AuSnTh [P3m1] by r2SCAN meta-GGA => net magnetic moment μ 0.00 μ_B/atom
O₂Rb₂Sn [P2₁/m] by r2SCAN meta-GGA => net magnetic moment μ 0.00 μ_B/atom
sodium fluoride [Cmme] by r2SCAN+rVV10 => net magnetic moment μ 0.00 μ_B/atom
As₃Pb [R-3m] by r2SCAN+rVV10 => net magnetic moment μ 0.00 μ_B/atom
HgCdS2 [Ibam] by r2SCAN+rVV10 => net magnetic moment μ 0.00 μ_B/atom
AsCa₂H [P4/nmm] by HSE06 hybrid DFT => net magnetic moment μ 0.00 μ_B/atom
B₂Ca₂N₂Ni [P-4m2] by GGA-PBE => net magnetic moment μ 0.00 μ_B/atom
MgSb₂Te₄ [R-3m] by rev-vdW-DF2 => net magnetic moment μ 0.00 μ_B/atom
ordered Ba₀.₅Sr₀.₅Hg₂ [Immm] by r2SCAN meta-GGA => net magnetic moment μ 0.00 μ_B/atom
γ-lead orthovanadate by r2SCAN meta-GGA => net magnetic moment μ 0.00 μ_B/atom
m-zirconium dioxide by r2SCAN+rVV10 => net magnetic moment μ 0.00 μ_B/atom
IO₂Ta [Cmcm] by r2SCAN+rVV10 => net magnetic moment μ 0.00 μ_B/atom
Li₂MgSi [P6₃/mmc] by r2SCAN meta-GGA => net magnetic moment μ 0.00 μ_B/atom
BaSnV2O8 [C2/m] by r2SCAN meta-GGA => net magnetic moment μ 0.00 μ_B/atom
CdK₂O₄Sn [C2] by r2SCAN meta-GGA => net magnetic moment μ 0.00 μ_B/atom
BeLiSb [F-43m] by r2SCAN+rVV10 => net magnetic moment μ 0.00 μ_B/atom
Na7SbS6 [R3] by r2SCAN meta-GGA => net magnetic moment μ 0.00 μ_B/atom
NaTiVO5 [Cc] by r2SCAN meta-GGA => net magnetic moment μ 0.00 μ_B/atom
MgNi4O5 [I4/m] by r2SCAN meta-GGA => net magnetic moment μ 0.00 μ_B/atom
HfN₂Zn [P3m1] by GGA-PBE => net magnetic moment μ 0.00 μ_B/atom
GaGeTe [P-3m1] by r2SCAN+rVV10 => net magnetic moment μ 0.00 μ_B/atom
CaGeSe₂ [P2₁/m] by r2SCAN meta-GGA => net magnetic moment μ 0.00 μ_B/atom
BaSi [Cmcm] by r2SCAN meta-GGA => net magnetic moment μ 0.00 μ_B/atom
CrO(OH) [Pmn21] by r2SCAN+U => net magnetic moment μ 0.00 μ_B/atom